Relaxed structures from a DFT study of C on O's site next to S on O's site in SiO2 (P3221)

They can include metastable forms and reference structures, such as a clean host or a free molecule. Learned potentials proposed many of the starting structures, and made any amorphous part.

A periodic cell (CO94SSi48, charge +1, net moment 1 μB), relaxed in HSE06:
144
Lattice="-12.4556 4.3147 0 -2.4911 -12.9442 0 7.4733 4.3147 10.9336" pbc="T T T"
Si -13.624 -6.353 0.002
Si -6.075 -10.644 0.055
Si -8.751 2.209 0.097
O -2.263 -6.286 0.503
O -7.245 -6.157 0.645
O -4.8 -1.686 0.646
O -12.195 -6.07 0.693
O -9.687 -1.773 0.715
O -7.288 2.471 0.713
O -4.672 -10.444 0.8
O -2.336 -2.539 0.936
O -12.266 2.388 0.868
O -2.176 -11.195 1.145
O -9.738 -6.873 1.121
O -4.75 -6.858 1.133
O -7.229 -2.581 1.134
O -12.194 -2.424 1.109
O -4.749 1.877 1.082
O -9.762 1.745 1.267
Si -1.218 -6.52 1.692
Si -3.703 -2.205 1.707
Si -11.161 -6.587 1.823
Si -6.197 -6.587 1.788
Si -8.641 -2.258 1.844
Si -6.172 2.071 1.809
Si -3.577 -10.91 1.874
Si -11.179 2.002 1.993
O -4.238 -3.573 2.37
O -11.697 -7.936 2.52
O -6.678 -7.917 2.549
O -6.6 0.692 2.521
O -1.583 -7.821 2.575
O -1.289 -5.182 2.605
O -9.18 -3.595 2.56
O -1.575 0.688 2.594
O 0.849 -3.654 2.827
O -6.104 -5.381 2.858
O -8.476 -1.098 2.95
O -3.479 -1.097 2.859
O -6.068 3.233 2.923
O -3.398 -9.727 2.959
O -10.993 -5.454 2.959
O 1.392 -1.092 3.037
Si -5.169 -4.243 3.485
Si -7.623 -8.623 3.65
Si -2.48 -8.613 3.646
Si -0.424 -4.269 3.609
Si -7.549 0.025 3.638
Si -2.619 0.029 3.624
Si -10.065 -4.351 3.667
Si -10.094 4.334 3.687
O -6.062 -3.156 4.244
O -1.305 -3.064 4.225
O -3.614 1.139 4.231
O -8.499 1.129 4.325
O -8.567 -7.54 4.376
O -3.472 -7.532 4.352
O -11.048 -3.304 4.418
O 1.459 1.138 4.42
O -4.177 -4.953 4.568
O -1.558 -9.258 4.796
O -9.099 -5.011 4.774
O -6.616 -0.645 4.774
O -9.134 3.642 4.782
O -4.191 3.633 4.765
O -1.772 -0.592 4.851
C -0.169 -5.431 5.06
Si -3.706 -6.28 5.286
Si -6.225 -2.064 5.42
Si -3.722 2.235 5.413
Si -8.626 -6.376 5.489
Si -1.293 -1.998 5.454
Si -8.675 2.257 5.466
Si 1.344 2.3 5.53
Si 1.158 -6.626 5.647
S -1.651 -5.543 6.02
O -7.145 -6.152 6.111
O 0.175 -1.893 6.103
O -2.285 2.453 6.111
O 2.56 -6.05 6.197
O -4.851 -1.914 6.235
O -7.283 2.513 6.227
O 2.758 2.544 6.261
O -7.391 -2.568 6.403
O 2.665 -2.567 6.521
O -4.783 1.735 6.518
O -4.575 -6.628 6.579
O -2.314 -2.487 6.597
O 0.226 1.893 6.623
O -7.179 6.164 6.65
O 0.433 -7.336 6.936
Si -8.732 -2.253 7.223
Si 1.255 -2.286 7.241
Si -6.076 -6.52 7.258
Si -3.73 -2.269 7.331
Si -1.245 2.033 7.267
Si -6.157 2.071 7.29
Si 3.842 2.063 7.36
Si -0.905 -6.811 7.639
O 3.271 -7.932 7.948
O -1.911 -7.964 8.02
O 0.765 -3.644 7.985
O -1.683 0.647 7.962
O 3.338 0.68 8.013
O -3.974 5.028 7.952
O -4.068 -3.654 8.09
O -6.629 0.754 8.083
O 3.981 -5.431 8.321
O 1.395 -1.086 8.311
O -5.919 3.285 8.323
O -6.028 -5.363 8.37
O -3.632 -1.069 8.398
O -1.242 3.181 8.411
O 3.976 3.18 8.523
O -0.761 -5.693 8.759
Si -4.967 4.356 9.048
Si 2.436 -8.617 9.147
Si -7.614 -0.008 9.103
Si -2.623 -0.023 9.094
Si 2.344 -0.022 9.073
Si -5.09 -4.314 9.155
Si 0.023 -4.344 9.233
Si -0.324 4.253 9.17
O 3.773 -3.301 9.745
O -5.887 5.486 9.734
O -6.017 -3.168 9.793
O -3.5 1.099 9.842
O 1.423 1.084 9.799
O 1.524 -7.492 9.869
O -1.056 -3.338 9.862
O -1.217 5.364 9.902
O -1.692 -0.789 10.163
O 3.232 -0.768 10.189
O -4.074 3.645 10.184
O 0.674 3.567 10.219
O 5.943 3.672 10.225
O -4.271 -5.062 10.322
O 1.071 -4.888 10.323
O -6.723 -0.69 10.267
Si -1.211 -2.122 10.918
Si 3.719 -2.142 10.861
Si 1.259 2.237 10.916
Si -3.627 2.287 10.922
Si 6.333 2.255 10.904

A periodic cell (CO94SSi48), relaxed in HSE06:
144
Lattice="-12.4556 4.3147 0 -2.4911 -12.9442 0 7.4733 4.3147 10.9336" pbc="T T T"
Si -13.626 -6.359 0.001
Si -11.112 -2.029 0.001
Si -6.069 -10.637 0.072
Si -8.76 2.199 0.121
O -2.268 -6.291 0.51
O -7.252 -6.167 0.655
O -12.202 -6.062 0.698
O -9.7 -1.766 0.726
O -4.813 -1.689 0.678
O -7.295 2.466 0.735
O -4.674 -10.427 0.83
O -2.357 -2.538 0.928
O -12.275 2.361 0.887
O -2.179 -11.199 1.142
O -9.75 -6.885 1.117
O -4.757 -6.872 1.134
O -7.246 -2.581 1.105
O -12.209 -2.428 1.109
O -4.749 1.878 1.092
O -9.77 1.752 1.295
Si -1.221 -6.47 1.718
Si -3.706 -2.213 1.73
Si -11.166 -6.585 1.826
Si -6.198 -6.591 1.796
Si -8.647 -2.266 1.84
Si -6.172 2.066 1.82
Si -3.567 -10.899 1.89
Si -11.195 1.98 2.027
O -4.232 -3.577 2.402
O -11.71 -7.936 2.515
O -9.173 -3.611 2.545
O -6.592 0.683 2.528
O -6.687 -7.918 2.56
O -1.591 -7.776 2.597
O -1.277 -5.097 2.551
O -1.569 0.698 2.606
O -6.102 -5.38 2.854
O 0.867 -3.657 2.875
O -8.463 -1.113 2.948
O -3.471 -1.092 2.866
O -6.065 3.223 2.939
O -3.364 -9.72 2.967
O -10.979 -5.465 2.965
O 1.372 -1.081 3.039
Si -5.151 -4.272 3.518
Si -7.543 0.01 3.643
Si -2.608 0.029 3.635
Si -7.622 -8.63 3.664
Si -2.467 -8.589 3.667
Si -10.058 -4.349 3.674
Si -0.409 -4.297 3.684
Si -10.102 4.331 3.686
O -1.322 -3.031 4.191
O -3.611 1.138 4.238
O -6.052 -3.179 4.266
O -8.488 1.115 4.33
O -8.57 -7.561 4.401
O -3.485 -7.556 4.387
O -11.022 -3.32 4.425
O 1.467 1.134 4.436
O -4.184 -4.998 4.591
O -1.532 -9.259 4.795
O -9.065 -5.025 4.752
O -6.606 -0.661 4.773
O -9.127 3.63 4.764
O -4.185 3.626 4.774
O -1.762 -0.577 4.865
C -0.166 -5.383 5.096
Si -3.624 -6.29 5.346
Si -6.239 -2.083 5.432
Si -1.292 -2.006 5.44
Si -3.719 2.229 5.423
Si -8.613 -6.375 5.494
Si -8.676 2.25 5.461
Si 1.353 2.305 5.538
Si 1.069 -6.583 5.601
O -7.134 -6.158 6.116
S -1.668 -5.449 6.052
O 0.168 -1.885 6.112
O -2.288 2.448 6.129
O 2.516 -6.076 6.188
O -7.283 2.513 6.222
O -4.878 -1.923 6.269
O 2.763 2.53 6.28
O -7.424 -2.572 6.394
O 2.668 -2.56 6.521
O -4.786 1.73 6.522
O -4.568 -6.646 6.605
O -2.324 -2.454 6.594
O 0.228 1.9 6.626
O -7.168 6.184 6.662
O 0.383 -7.352 6.904
Si -8.781 -2.255 7.198
Si 1.252 -2.284 7.237
Si -6.06 -6.528 7.26
Si -3.731 -2.268 7.34
Si -1.238 2.038 7.28
Si -6.164 2.068 7.29
Si 3.854 2.07 7.377
Si -0.932 -6.765 7.599
O -1.945 -7.91 8.024
O 3.273 -7.933 7.962
O 0.789 -3.615 8.03
O -1.675 0.653 7.98
O 3.373 0.678 8.03
O -3.984 5.027 7.959
O -4.056 -3.65 8.111
O -6.64 0.751 8.079
O 3.96 -5.428 8.297
O 1.405 -1.063 8.288
O -5.925 3.281 8.322
O -6.025 -5.367 8.375
O -3.635 -1.063 8.407
O -1.231 3.185 8.422
O 3.979 3.18 8.547
O -0.719 -5.709 8.778
Si -7.63 -0.021 9.09
Si -2.621 -0.024 9.104
Si 2.357 -0.022 9.071
Si -4.973 4.353 9.051
Si 2.445 -8.615 9.162
Si 0.035 -4.351 9.243
Si -5.082 -4.325 9.16
Si -0.315 4.272 9.169
O 3.771 -3.311 9.749
O -5.897 5.476 9.742
O -6.009 -3.183 9.805
O 1.443 1.093 9.795
O 1.547 -7.492 9.9
O -1.059 -3.355 9.873
O -3.495 1.094 9.857
O -1.228 5.34 9.943
O -1.689 -0.801 10.165
O 3.223 -0.784 10.193
O -6.733 -0.71 10.246
O -4.08 3.636 10.181
O 0.701 3.577 10.201
O 5.957 3.665 10.232
O -4.268 -5.077 10.329
O 1.08 -4.878 10.35
Si 3.72 -2.154 10.869
Si -1.214 -2.136 10.921
Si 1.263 2.244 10.911
Si 6.329 2.244 10.917

A periodic cell (CO94SSi48, charge +1, net moment 1 μB), relaxed in DD-r2SCAN (41.7% exact exchange):
144
Lattice="-12.2604 4.2471 0 -2.4521 -12.7414 0 7.3562 4.2471 10.7833" pbc="T T T"
Si -13.394 -6.23 0.011
Si -10.919 -1.974 0.006
Si -6.104 -2.026 0.003
Si -5.963 -10.453 0.06
Si -8.591 2.211 0.102
O -2.181 -6.181 0.455
O -7.08 -6.063 0.605
O -4.673 -1.67 0.614
O -4.54 -10.272 0.742
O -11.951 -5.977 0.654
O -9.487 -1.751 0.676
O -7.12 2.444 0.674
O -12.011 2.362 0.805
O -2.24 -2.499 1.012
O -4.619 1.844 1.122
O -2.088 -11.012 1.18
O -9.532 -6.769 1.156
O -4.624 -6.741 1.167
O -7.066 -2.547 1.174
O -11.963 -2.382 1.153
O -9.553 1.734 1.292
Si -1.196 -6.439 1.674
Si -3.635 -2.193 1.714
Si -10.969 -6.508 1.806
Si -6.085 -6.504 1.773
Si -8.494 -2.246 1.831
Si -6.057 2.019 1.795
Si -3.508 -10.758 1.853
Si -10.985 1.963 1.965
O -4.198 -3.555 2.333
O -11.529 -7.854 2.459
O -6.589 -7.837 2.486
O -1.591 -7.75 2.503
O -9.058 -3.582 2.497
O -6.523 0.642 2.457
O -1.585 0.634 2.51
O -1.319 -5.138 2.61
O 0.812 -3.624 2.748
O -6.041 -5.333 2.867
O -3.472 -1.11 2.883
O -5.993 3.141 2.934
O -3.384 -9.616 2.971
O -10.846 -5.412 2.965
O -8.378 -1.114 2.954
O 1.341 -1.099 3.034
Si -5.133 -4.171 3.459
Si -7.526 -8.485 3.611
Si -2.485 -8.474 3.606
Si -9.935 -4.286 3.626
Si -0.447 -4.195 3.556
Si -7.469 0.034 3.594
Si -2.603 0.033 3.583
Si -9.966 4.277 3.644
O -6.019 -3.055 4.157
O -1.302 -2.981 4.154
O -8.403 1.163 4.229
O -3.566 1.169 4.159
O -8.452 -7.374 4.286
O -3.455 -7.357 4.253
O -10.909 -3.221 4.33
O 1.404 1.173 4.323
O -4.17 -4.824 4.581
O -1.578 -9.062 4.783
O -8.982 -4.888 4.759
O -6.555 -0.582 4.757
O -1.747 -0.539 4.812
O -9.025 3.634 4.768
O -4.149 3.62 4.753
C -0.166 -5.307 5.02
Si -3.661 -6.155 5.238
Si -8.485 -6.253 5.426
Si -6.119 -1.995 5.354
Si -1.253 -1.938 5.385
Si -3.647 2.23 5.358
Si -8.53 2.251 5.397
Si 1.322 2.293 5.462
Si 1.152 -6.505 5.574
O -7.005 -6.047 6.018
S -1.64 -5.447 5.976
O 0.222 -1.862 5.988
O -2.205 2.438 6.015
O -4.713 -1.859 6.091
O -9.698 -1.72 6.095
O -7.118 2.479 6.1
O 2.75 2.514 6.143
O -7.211 -2.513 6.392
O -4.484 -6.549 6.534
O 2.673 -2.525 6.483
O -4.658 1.704 6.48
O -2.227 -2.427 6.552
O 0.259 1.853 6.579
O -7.036 6.055 6.596
O 0.447 -7.212 6.857
Si -8.583 -2.246 7.149
Si -5.982 -6.448 7.179
Si 1.247 -2.276 7.152
Si -3.661 -2.244 7.227
Si -6.055 2.006 7.197
Si -1.215 1.984 7.186
Si 3.782 2.011 7.262
Si -0.89 -6.732 7.561
O 3.206 -7.865 7.816
O 0.732 -3.636 7.845
O -1.689 0.602 7.832
O -3.957 4.901 7.825
O -1.874 -7.894 7.911
O -4.046 -3.632 7.928
O 3.247 0.634 7.871
O -6.569 0.681 7.923
O 1.339 -1.113 8.249
O 3.866 -5.4 8.287
O -5.958 -5.332 8.316
O -3.607 -1.092 8.331
O -5.864 3.174 8.273
O -1.239 3.09 8.353
O 3.879 3.097 8.44
O -0.769 -5.638 8.689
Si -4.931 4.278 8.944
Si 2.366 -8.488 9.029
Si -5.035 -4.243 9.034
Si -7.53 -0.015 8.993
Si -2.617 -0.02 8.984
Si 2.272 -0.019 8.96
Si -0.006 -4.278 9.113
Si -0.34 4.186 9.071
O 3.687 -3.208 9.59
O -5.947 -3.082 9.634
O 1.365 1.108 9.641
O -5.845 5.421 9.586
O 1.474 -7.336 9.702
O -1.067 -3.245 9.693
O -3.485 1.12 9.685
O -1.219 5.33 9.74
O -1.69 -0.731 10.077
O 3.159 -0.709 10.095
O -4.039 3.631 10.103
O 5.811 3.641 10.131
O -4.204 -4.925 10.218
O 1.028 -4.77 10.221
O -6.634 -0.638 10.17
O 0.637 3.554 10.154
Si 3.673 -2.08 10.721
Si -1.178 -2.066 10.777
Si 6.242 2.236 10.771

A periodic cell (CO94SSi48), relaxed in DD-r2SCAN (41.7% exact exchange):
144
Lattice="-12.2604 4.2471 0 -2.4521 -12.7414 0 7.3562 4.2471 10.7833" pbc="T T T"
Si -13.394 -6.228 0.005
Si -10.927 -1.972 0.012
Si -5.955 -10.444 0.071
Si -8.598 2.209 0.119
O -2.181 -6.189 0.452
O -7.085 -6.071 0.607
O -4.682 -1.664 0.64
O -11.954 -5.962 0.653
O -9.493 -1.743 0.676
O -7.124 2.446 0.687
O -4.539 -10.25 0.766
O -12.015 2.337 0.818
O -2.258 -2.49 0.995
O -9.54 -6.776 1.149
O -7.076 -2.545 1.145
O -4.617 1.848 1.127
O -2.086 -11.007 1.174
O -4.627 -6.752 1.162
O -11.971 -2.373 1.152
O -9.557 1.746 1.313
Si -1.196 -6.381 1.694
Si -3.635 -2.194 1.73
Si -10.972 -6.502 1.805
Si -6.083 -6.506 1.774
Si -8.496 -2.252 1.821
Si -6.055 2.017 1.799
Si -3.497 -10.739 1.865
Si -10.997 1.945 1.993
O -11.542 -7.849 2.448
O -4.192 -3.552 2.357
O -6.593 -7.837 2.49
O -1.592 -7.693 2.526
O -1.314 -5.039 2.546
O -9.048 -3.597 2.475
O -6.518 0.638 2.455
O -1.576 0.653 2.52
O 0.834 -3.627 2.789
O -6.036 -5.33 2.858
O -8.365 -1.125 2.947
O -3.461 -1.098 2.885
O -5.989 3.136 2.943
O -3.349 -9.598 2.975
O -10.83 -5.42 2.968
O 1.324 -1.084 3.031
Si -5.116 -4.191 3.483
Si -7.523 -8.489 3.618
Si -2.469 -8.441 3.623
Si -9.924 -4.28 3.626
Si -0.428 -4.217 3.626
Si -7.464 0.024 3.591
Si -2.59 0.039 3.589
Si -9.973 4.279 3.637
O -1.311 -2.94 4.115
O -6.014 -3.071 4.168
O -8.393 1.155 4.226
O -3.561 1.174 4.161
O -8.452 -7.388 4.302
O -3.464 -7.368 4.283
O -10.881 -3.232 4.326
O 1.412 1.177 4.33
O -4.178 -4.856 4.603
O -8.944 -4.894 4.734
O -6.544 -0.591 4.749
O -9.017 3.629 4.746
O -1.554 -9.056 4.782
O -1.738 -0.52 4.822
O -4.143 3.618 4.758
C -0.161 -5.253 5.049
Si -3.585 -6.155 5.29
Si -8.469 -6.248 5.425
Si -6.13 -2.007 5.357
Si -1.247 -1.939 5.367
Si -8.529 2.249 5.387
Si -3.643 2.228 5.363
Si 1.066 -6.453 5.519
Si 1.333 2.302 5.465
O -6.991 -6.049 6.016
S -1.654 -5.356 6
O 0.22 -1.837 5.993
O -2.206 2.438 6.027
O 2.522 -5.986 6.073
O -4.732 -1.866 6.108
O -7.115 2.483 6.089
O 2.757 2.503 6.155
O -7.24 -2.507 6.38
O 2.678 -2.513 6.478
O -2.229 -2.392 6.546
O -4.659 1.702 6.48
O -4.473 -6.559 6.557
O 0.263 1.864 6.579
O -7.022 6.077 6.601
O 0.406 -7.221 6.818
Si 1.246 -2.267 7.144
Si -8.631 -2.242 7.115
Si -5.965 -6.45 7.176
Si -3.658 -2.24 7.227
Si -6.06 2.007 7.191
Si -1.207 1.993 7.193
Si 3.798 2.021 7.273
Si -0.912 -6.684 7.514
O 3.206 -7.862 7.817
O -1.681 0.613 7.846
O -3.963 4.904 7.824
O -1.902 -7.844 7.906
O -4.036 -3.623 7.94
O 0.757 -3.601 7.888
O 3.287 0.635 7.883
O -6.58 0.682 7.912
O 1.353 -1.086 8.227
O 3.843 -5.393 8.259
O -5.955 -5.332 8.317
O -3.609 -1.082 8.33
O -5.868 3.174 8.266
O -1.227 3.1 8.357
O 3.887 3.1 8.458
O -0.727 -5.65 8.7
Si -4.935 4.278 8.941
Si 2.379 -8.482 9.034
Si -5.028 -4.247 9.034
Si -7.546 -0.023 8.974
Si -2.614 -0.019 8.987
Si 2.29 -0.014 8.955
Si 0.006 -4.281 9.118
Si -0.331 4.209 9.064
O 3.685 -3.21 9.585
O -5.94 -3.089 9.64
O 1.39 1.124 9.631
O -5.851 5.415 9.588
O 1.501 -7.333 9.727
O -1.072 -3.262 9.701
O -3.482 1.116 9.695
O -1.228 5.317 9.77
O -6.645 -0.651 10.145
O -1.688 -0.741 10.074
O 3.156 -0.716 10.099
O -4.04 3.627 10.092
O 0.659 3.568 10.135
O 5.834 3.64 10.127
O -4.201 -4.931 10.22
O 1.035 -4.758 10.243
Si 3.678 -2.087 10.722
Si -1.179 -2.078 10.775
Si 1.259 2.233 10.777
Si 6.243 2.23 10.775

A periodic cell (CO94SSi48, charge +1, net moment 1 μB), relaxed in r2SCAN:
144
Lattice="-12.2978 4.2601 0 -2.4596 -12.7802 0 7.3787 4.2601 10.8319" pbc="T T T"
Si -13.429 -6.239 0.01
Si -10.953 -1.973 0.01
Si -6.112 -2.019 0.005
Si -5.979 -10.482 0.058
Si -8.601 2.235 0.097
O -2.157 -6.187 0.429
O -7.072 -6.07 0.585
O -11.961 -5.987 0.636
O -4.655 -1.671 0.601
O -4.527 -10.294 0.712
O -9.492 -1.75 0.654
O -7.109 2.469 0.656
O -12.011 2.379 0.771
O -2.214 -2.518 1.061
O -2.068 -11.053 1.205
O -9.532 -6.796 1.186
O -4.607 -6.763 1.193
O -7.061 -2.561 1.199
O -11.975 -2.399 1.191
O -4.604 1.831 1.156
O -9.548 1.733 1.31
Si -1.197 -6.47 1.684
Si -3.64 -2.211 1.736
Si -10.995 -6.539 1.815
Si -6.093 -6.533 1.781
Si -8.516 -2.264 1.836
Si -6.068 2.013 1.807
Si -3.518 -10.803 1.855
Si -11.006 1.961 1.963
O -4.215 -3.594 2.335
O -11.563 -7.908 2.449
O -6.555 0.615 2.448
O -6.605 -7.894 2.471
O -1.607 -7.808 2.49
O -9.087 -3.628 2.476
O -1.601 0.604 2.489
O -1.355 -5.167 2.64
O 0.819 -3.662 2.731
O -6.082 -5.369 2.906
O -3.515 -1.128 2.93
O -3.429 -9.667 3.005
O -10.904 -5.447 3.003
O -8.433 -1.138 2.99
O -6.028 3.131 2.974
O 1.324 -1.116 3.059
Si -5.167 -4.183 3.484
Si -7.554 -8.511 3.626
Si -2.516 -8.503 3.62
Si -9.975 -4.3 3.639
Si -0.452 -4.208 3.569
Si -7.512 0.033 3.61
Si -2.621 0.035 3.6
Si -10.008 4.29 3.657
O -3.501 -7.361 4.239
O -6.071 -3.045 4.159
O -1.314 -2.97 4.152
O -8.461 1.182 4.226
O -3.586 1.197 4.163
O -8.493 -7.374 4.276
O -10.958 -3.207 4.32
O 1.383 1.195 4.313
O -4.203 -4.809 4.644
O -1.603 -9.064 4.826
O -9.013 -4.872 4.802
O -6.589 -0.555 4.803
O -9.062 3.672 4.812
O -4.162 3.663 4.801
O -1.748 -0.513 4.85
C -0.154 -5.303 5.047
Si -3.68 -6.169 5.267
Si -8.505 -6.262 5.447
Si -6.13 -1.985 5.381
Si -1.242 -1.931 5.408
Si -8.551 2.268 5.422
Si -3.646 2.253 5.388
Si 1.327 2.307 5.482
Si 1.168 -6.507 5.592
O -7.006 -6.053 6.029
S -1.637 -5.457 5.999
O 0.257 -1.854 5.993
O -2.181 2.469 6.029
O -4.688 -1.843 6.079
O -9.693 -1.719 6.101
O -7.108 2.496 6.097
O 2.781 2.533 6.14
O -7.19 -2.524 6.465
O 2.713 -2.542 6.543
O -4.64 1.7 6.535
O -4.482 -6.596 6.586
O -2.198 -2.44 6.603
O 0.287 1.841 6.632
O -7.036 6.055 6.638
O 0.474 -7.235 6.892
Si -6.002 -6.483 7.218
Si -8.598 -2.265 7.19
Si 1.258 -2.291 7.189
Si -6.068 1.996 7.226
Si -1.209 1.984 7.223
Si -3.662 -2.257 7.252
Si 3.796 2.005 7.286
Si -0.887 -6.76 7.59
O 3.219 -7.922 7.834
O -3.988 4.885 7.845
O -1.866 -7.954 7.922
O -4.069 -3.667 7.93
O 0.728 -3.676 7.859
O -6.598 0.643 7.924
O -1.701 0.582 7.85
O 3.247 0.608 7.876
O 1.318 -1.135 8.316
O -5.913 3.155 8.339
O -5.996 -5.372 8.382
O 3.845 -5.438 8.362
O -3.636 -1.114 8.389
O -1.252 3.084 8.417
O 3.869 3.087 8.491
O -0.806 -5.665 8.744
Si -7.566 -0.016 9.035
Si -2.639 -0.018 9.027
Si 2.267 -0.016 9
Si -4.971 4.284 8.991
Si 2.361 -8.52 9.068
Si -5.06 -4.254 9.071
Si -0.338 4.202 9.114
Si -0.025 -4.29 9.151
O 3.682 -3.193 9.612
O -5.903 5.444 9.614
O 1.452 -7.35 9.724
O -1.095 -3.234 9.714
O -5.986 -3.074 9.654
O -3.53 1.139 9.708
O 1.348 1.136 9.66
O -1.23 5.374 9.754
O -1.699 -0.698 10.15
O 3.171 -0.674 10.164
O -6.655 -0.611 10.236
O 0.647 3.602 10.23
O -4.066 3.67 10.178
O 5.817 3.672 10.2
O -4.209 -4.904 10.28
O 1.015 -4.767 10.283
Si -1.174 -2.058 10.828
Si 3.696 -2.068 10.768
Si 6.263 2.247 10.823
